ωB97M-V without VV10//ωB97X-D3(BJ) gives gaseous SeMePh (name: methyl(phenyl)selenium) a magnitude of the dipole moment of 1.15 D. ωB97X-D3(BJ) predicts that gaseous Hf(C2H5)I3 has a permanent electric dipole moment (μ) of 2.38 D.